DFT results

* rhombohedral Pt₄B in R3̄m: DFT-r2SCAN energy of formation -0.17 eV per atom
* monoclinic Rb₂Ac₂HfS₆ in C2/m: r2SCAN+rVV10 energy of formation -2.04 eV per atom
* tetragonal KBaAg₂Te₄ in I4mm: r2SCAN+rVV10 energy of formation -0.87 eV per atom
* monoclinic BiAl(BO₃)₂ in C2: DFT-r2SCAN energy of formation -2.46 eV per atom
* Ti3InGa2 in P4/mmm: DFT-r2SCAN energy of formation -0.43 eV per atom
* tetragonal YNiRhGa₂ in I4̄m2: DFT-r2SCAN energy of formation -0.72 eV per atom
* tetragonal Nb₄NiGa in P4/mcc: DFT-r2SCAN energy of formation -0.24 eV per atom
* tetragonal In₂CrBr₄ in I4/mmm: r2SCAN+U+rVV10 energy of formation -0.78 eV per atom
* monoclinic Sc₆GaP₂Se₃ in C2/m: DFT-r2SCAN energy of formation -1.62 eV per atom
* C12H8Eu2N4O14 in C2/c: r2SCAN+rVV10 energy of formation -1.07 eV per atom
* Nb5Cr in Cmmm: DFT-r2SCAN energy of formation 0.09 eV per atom
* tetragonal Sr₂YAu₂ in P4/mbm: DFT-r2SCAN energy of formation -0.64 eV per atom
* orthorhombic CrThO₄(IO₃)₂ in P2₁2₁2₁: DFT-r2SCAN energy of formation -1.57 eV per atom
* rhombohedral Ta₆Mo in R3̄m: DFT-r2SCAN energy of formation -0.05 eV per atom
* monoclinic RbBeInF₄ in P2₁/m: DFT-r2SCAN energy of formation -2.92 eV per atom
* La2OSe2 in P21/c: DFT-r2SCAN energy of formation -2.88 eV per atom
* cubic Sc₄MgNi in F4̄3m: DFT-r2SCAN energy of formation -0.17 eV per atom
* SrRu2GeP in I4mm: DFT-r2SCAN energy of formation -0.81 eV per atom
* orthorhombic HfFe₆Ga₆ in Immm: DFT-r2SCAN energy of formation -0.25 eV per atom
* Sr21Co14O43 in P-1: r2SCAN+U energy of formation -2.26 eV per atom
* rhombohedral K₃Cr(OH)₆ in R3̄c: r2SCAN+U energy of formation -1.55 eV per atom
* monoclinic Co₃TeO₈ in P2/c: r2SCAN+U+rVV10 energy of formation -1.00 eV per atom
* cubic Rb₄AgCd₃F₁₂ in Im3̄m: DFT-r2SCAN energy of formation -2.53 eV per atom
* monoclinic Ba₂PdAu in P2₁/m: DFT-r2SCAN energy of formation -0.69 eV per atom
* tetragonal Ba₂PdBi₅ in I4mm: r2SCAN+rVV10 energy of formation -0.58 eV per atom
* orthorhombic Fe₂ZrIn in Pmma: DFT-r2SCAN energy of formation -0.16 eV per atom
* CsGeBr2F in Cm: r2SCAN+rVV10 energy of formation -1.68 eV per atom
* Ba2PtS3 in Immm: r2SCAN+rVV10 energy of formation -1.72 eV per atom
* orthorhombic LaCoAl₄ in Pmma: DFT-r2SCAN energy of formation -0.50 eV per atom
* tetragonal Y₄MgRh₂Cu in P4/mmm: DFT-r2SCAN energy of formation -0.48 eV per atom
* monoclinic La₃PtGe₃ in C2/m: DFT-r2SCAN energy of formation -1.05 eV per atom
* tetragonal CuMg₃₀MnO₃₂ in P4/mmm: r2SCAN+U energy of formation -2.94 eV per atom